DFT results

Compound & Space group & Theory & Result \\
\hline
Ti6Ir5Cu & Cmmm & r2SCAN & Ti 3d orbital occupancy per atom 2.9; mean energy of the filled titanium 3d states measured from the Fermi level -2.75 eV; Ir 5d orbital occupancy per atom 8.0; mean energy of the filled iridium 5d states measured from the Fermi level -3.76 eV; Cu 3d orbital occupancy per atom 9.7; mean energy of the filled copper 3d states measured from the Fermi level -3.50 eV \\
GeLa2 & P-62m & r2SCAN & La 5d orbital occupancy per atom 2.1; mean energy of the filled lanthanum 5d states measured from the Fermi level -1.49 eV; La 4f orbital occupancy per atom 0.1; mean energy of the filled lanthanum 4f states measured from the Fermi level -1.08 eV; Ge 4s orbital occupancy per atom 1.4; mean energy of the filled germanium 4s states measured from the Fermi level -7.82 eV \\
F6MoTl3 & R-3m & r2SCAN+U & Tl 6s orbital occupancy per atom 1.8; normalized first moment of the occupied Tl 6s projected density of states about the VBM -3.77 eV; Tl 6p orbital occupancy per atom 0.5; normalized first moment of the occupied Tl 6p projected density of states about the VBM -4.36 eV; Mo 4d orbital occupancy per atom 3.9; normalized first moment of the occupied Mo 4d projected density of states about the VBM -2.42 eV \\
BaCdCl4 & P4/nbm & r2SCAN+rVV10 & Ba 5p orbital occupancy per atom 6.0; normalized first moment of the occupied Ba 5p projected density of states about the VBM -10.24 eV; Cd 4d orbital occupancy per atom 10; normalized first moment of the occupied Cd 4d projected density of states about the VBM -6.30 eV; Cl 3p orbital occupancy per atom 5.7; normalized first moment of the occupied Cl 3p projected density of states about the VBM -1.02 eV \\
Ag4GaMg2 & P1 & r2SCAN & Ag 4d orbital occupancy per atom 9.8; mean energy of the filled silver 4d states measured from the Fermi level -5.24 eV; Ga 4s orbital occupancy per atom 1.6; mean energy of the filled gallium 4s states measured from the Fermi level -6.40 eV; Ga 4p orbital occupancy per atom 3.0; mean energy of the filled gallium 4p states measured from the Fermi level -3.10 eV \\
H6IrMgNa & P-43m & r2SCAN & Ir 5d orbital occupancy per atom 8.2; normalized first moment of the occupied Ir 5d projected density of states about the VBM -1.38 eV; H 1s orbital occupancy per atom 1.3; normalized first moment of the occupied H 1s projected density of states about the VBM -2.45 eV \\
Ca2Mn3O9Y & Pnma & r2SCAN+U & Y 4d orbital occupancy per atom 1.1; mean energy of the filled yttrium 4d states measured from the Fermi level -4.11 eV; Mn 3d orbital occupancy per atom 4.8; mean energy of the filled manganese 3d states measured from the Fermi level -4.78 eV; O 2p orbital occupancy per atom 5.1; mean energy of the filled oxygen 2p states measured from the Fermi level -3.65 eV \\
Ca2MgO3 & Immm & r2SCAN & O 2p orbital occupancy per atom 5.4; normalized first moment of the occupied O 2p projected density of states about the VBM -1.27 eV \\
Po4Sc2Sn & C2/m & r2SCAN+rVV10 & Po 6p orbital occupancy per atom 4.5; normalized first moment of the occupied Po 6p projected density of states about the VBM -2.62 eV \\
BaRh3In2 & P6/mmm & r2SCAN & Ba 5p orbital occupancy per atom 5.9; mean energy of the filled barium 5p states measured from the Fermi level -13.23 eV; Rh 4d orbital occupancy per atom 8.5; mean energy of the filled rhodium 4d states measured from the Fermi level -1.72 eV; In 5s orbital occupancy per atom 1.2; mean energy of the filled indium 5s states measured from the Fermi level -5.92 eV \\
BaInSc & P4/nmm & r2SCAN & In 5p orbital occupancy per atom 3.4; mean energy of the filled indium 5p states measured from the Fermi level -0.92 eV \\
HfMo7 & Im-3m & r2SCAN & Hf 5d orbital occupancy per atom 3.1; mean energy of the filled hafnium 5d states measured from the Fermi level -2.31 eV; Mo 4d orbital occupancy per atom 5.2; mean energy of the filled molybdenum 4d states measured from the Fermi level -2.54 eV \\
AlAu2CaIn & P4/nmm & r2SCAN & Al 3p orbital occupancy per atom 2.6; mean energy of the filled aluminum 3p states measured from the Fermi level -3.25 eV \\
BiCu2Se3 & Cc & r2SCAN+rVV10 & Bi 6s orbital occupancy per atom 1.9; mean energy of the filled bismuth 6s states measured from the Fermi level -10.86 eV; Bi 6p orbital occupancy per atom 2.4; Cu 3d orbital occupancy per atom 9.7; mean energy of the filled copper 3d states measured from the Fermi level -2.38 eV; Se 4p orbital occupancy per atom 4.7 \\
EuBiO2F & P21/m & r2SCAN & Bi 6p orbital occupancy per atom 1.6; mean energy of the filled bismuth 6p states measured from the Fermi level -5.39 eV; O 2p orbital occupancy per atom 4.8; mean energy of the filled oxygen 2p states measured from the Fermi level -4.77 eV; F 2p orbital occupancy per atom 5.6; mean energy of the filled fluorine 2p states measured from the Fermi level -6.47 eV \\
CaIrPtSi2 & I-4m2 & r2SCAN & Ir 5d orbital occupancy per atom 8.2; mean energy of the filled iridium 5d states measured from the Fermi level -3.78 eV; Pt 5d orbital occupancy per atom 9.0; mean energy of the filled platinum 5d states measured from the Fermi level -4.94 eV; Si 3p orbital occupancy per atom 3.1; mean energy of the filled silicon 3p states measured from the Fermi level -4.52 eV \\
InMgPtRh & F-43m & r2SCAN & In 5p orbital occupancy per atom 2.4; mean energy of the filled indium 5p states measured from the Fermi level -4.06 eV \\
CuGa3Zr2 & Fmmm & r2SCAN & Ga 4p orbital occupancy per atom 2.4; mean energy of the filled gallium 4p states measured from the Fermi level -3.33 eV \\
Ba5V3O12Cl & P63/m & r2SCAN & Cl 3p orbital occupancy per atom 5.8; normalized first moment of the occupied Cl 3p projected density of states about the VBM -1.50 eV \\
C2GaSeTi4 & P-6m2 & r2SCAN & Ti 3d orbital occupancy per atom 2.8; mean energy of the filled titanium 3d states measured from the Fermi level -2.59 eV; Ga 4s orbital occupancy per atom 1.3; mean energy of the filled gallium 4s states measured from the Fermi level -5.81 eV; Ga 4p orbital occupancy per atom 2.3; mean energy of the filled gallium 4p states measured from the Fermi level -2.29 eV \\
Sr3InRhO6 & R-3c & r2SCAN & In 5s orbital occupancy per atom 0.6; normalized first moment of the occupied In 5s projected density of states about the VBM -5.73 eV; In 5p orbital occupancy per atom 0.8; normalized first moment of the occupied In 5p projected density of states about the VBM -3.88 eV; Rh 4d orbital occupancy per atom 7.3; normalized first moment of the occupied Rh 4d projected density of states about the VBM -2.30 eV \\
Gd2PbS8Si2 & Cc & r2SCAN & Si 3p orbital occupancy per atom 2.2; S 3p orbital occupancy per atom 4.7; normalized first moment of the occupied S 3p projected density of states about the VBM -2.21 eV \\
C16H12N8Zn & C2/c & r2SCAN+rVV10 & Zn 3d orbital occupancy per atom 9.9; normalized first moment of the occupied Zn 3d projected density of states about the VBM -4.20 eV; C 2p orbital occupancy per atom 2.7; normalized first moment of the occupied C 2p projected density of states about the VBM -4.63 eV; N 2p orbital occupancy per atom 3.8; normalized first moment of the occupied N 2p projected density of states about the VBM -3.56 eV \\
Au2CuTi2 & C2/m & r2SCAN & Ti 3d orbital occupancy per atom 2.9; mean energy of the filled titanium 3d states measured from the Fermi level -1.83 eV; Cu 3d orbital occupancy per atom 9.7; mean energy of the filled copper 3d states measured from the Fermi level -3.23 eV; Au 5d orbital occupancy per atom 9.6; mean energy of the filled gold 5d states measured from the Fermi level -5.42 eV \\
CuC2S2O6F6 (cupric triflate) & P-1 & r2SCAN+rVV10 & O 2p orbital occupancy per atom 4.8; normalized first moment of the occupied O 2p projected density of states about the VBM -4.00 eV; F 2p orbital occupancy per atom 5.2; normalized first moment of the occupied F 2p projected density of states about the VBM -5.94 eV \\
La3SnSb2 & Immm & r2SCAN+rVV10 & La 5d orbital occupancy per atom 2.0; La 4f orbital occupancy per atom 0.1; mean energy of the filled lanthanum 4f states measured from the Fermi level -0.97 eV; Sn 5s orbital occupancy per atom 1.5; mean energy of the filled tin 5s states measured from the Fermi level -6.36 eV; Sn 5p orbital occupancy per atom 3.0 \\
GeSbY & Cmcm & r2SCAN & Y 4d orbital occupancy per atom 2.1; mean energy of the filled yttrium 4d states measured from the Fermi level -2.73 eV; Ge 4s orbital occupancy per atom 1.4; mean energy of the filled germanium 4s states measured from the Fermi level -8.57 eV; Ge 4p orbital occupancy per atom 2.9; mean energy of the filled germanium 4p states measured from the Fermi level -2.85 eV \\
Au2Mg2Pd5 & C2/m & r2SCAN & Pd 4d orbital occupancy per atom 9.5; mean energy of the filled palladium 4d states measured from the Fermi level -2.43 eV; Au 5d orbital occupancy per atom 9.8; mean energy of the filled gold 5d states measured from the Fermi level -4.53 eV \\
La6PdSn2 & P-62m & r2SCAN & Sn 5s orbital occupancy per atom 1.4; mean energy of the filled tin 5s states measured from the Fermi level -6.93 eV; Sn 5p orbital occupancy per atom 2.9; mean energy of the filled tin 5p states measured from the Fermi level -1.61 eV \\
CrF6MnNa & P321 & r2SCAN+U & Mn 3d orbital occupancy per atom 5.1; normalized first moment of the occupied Mn 3d projected density of states about the VBM -1.63 eV; Cr 3d orbital occupancy per atom 3.9; normalized first moment of the occupied Cr 3d projected density of states about the VBM -2.55 eV; F 2p orbital occupancy per atom 5.7; normalized first moment of the occupied F 2p projected density of states about the VBM -4.23 eV \\
CaS8Ta4 & P63/mmc & r2SCAN & Ta 5d orbital occupancy per atom 3.9; S 3p orbital occupancy per atom 4.6; mean energy of the filled sulfur 3p states measured from the Fermi level -3.72 eV \\
Sr2CaWO6 & P21/c & r2SCAN & W 5d orbital occupancy per atom 3.0; normalized first moment of the occupied W 5d projected density of states about the VBM -3.76 eV; O 2p orbital occupancy per atom 5.1; normalized first moment of the occupied O 2p projected density of states about the VBM -1.67 eV \\